Task: estimate the r²SCAN result for Ni6PdPt12 [R-3].
Answer: Ni 3d PDOS at EF (states/eV/Ni atom) 1.39, Pd 4d PDOS at EF (states/eV/Pd atom) 0.83 and Pt 5d PDOS at EF (states/eV/Pt atom) 0.87

Task: estimate the r²SCAN result for Ti4Ir3Pd [Pmma].
Answer: Ti 3d PDOS at EF (states/eV/Ti atom) 1.14, Ir 5d PDOS at EF (states/eV/Ir atom) 0.33 and Pd 4d PDOS at EF (states/eV/Pd atom) 0.32

Task: estimate the r²SCAN result for La3HfP5 [P63/mcm].
Answer: La 5d PDOS at EF (states/eV/La atom) 0.066, La 4f PDOS at EF (states/eV/La atom) 0.048, Hf 5d PDOS at EF (states/eV/Hf atom) 0.18 and P 3p PDOS at EF (states/eV/P atom) 0.30

Task: estimate the r²SCAN result for RuIr3Ga4 [Pmmm].
Answer: Ru 4d PDOS at EF (states/eV/Ru atom) 0.29, Ir 5d PDOS at EF (states/eV/Ir atom) 0.20, Ga 4s PDOS at EF (states/eV/Ga atom) 0.032 and Ga 4p PDOS at EF (states/eV/Ga atom) 0.064

Task: estimate the r²SCAN result for Hf3O [P6322].
Answer: Hf 5d PDOS at EF (states/eV/Hf atom) 0.65 and O 2p PDOS at EF (states/eV/O atom) 0.038

Q: What does r²SCAN give for Ba8Pd5Au [I-4]?
A: The Ba 5d PDOS at EF (states/eV/Ba atom) is 0.76, the Pd 4d PDOS at EF (states/eV/Pd atom) is 0.073 and the Au 5d PDOS at EF (states/eV/Au atom) is 0.031.

Q: What does r²SCAN give for Ti4MoCu [P4/mmm]?
A: The Ti 3d PDOS at EF (states/eV/Ti atom) is 1.30, the Mo 4d PDOS at EF (states/eV/Mo atom) is 1.28 and the Cu 3d PDOS at EF (states/eV/Cu atom) is 0.15.

Q: What does r²SCAN give for Zr3Pd2In [P4/mmm]?
A: The Zr 4d PDOS at EF (states/eV/Zr atom) is 1.17, the Pd 4d PDOS at EF (states/eV/Pd atom) is 0.30, the In 5s PDOS at EF (states/eV/In atom) is 0.021 and the In 5p PDOS at EF (states/eV/In atom) is 0.17.